Calculated properties

PdAu in R-3m, +2.25% biaxial strain in the (0001) plane by PBEsol → ε⊥ (normal to the (0001) plane) -2.189 %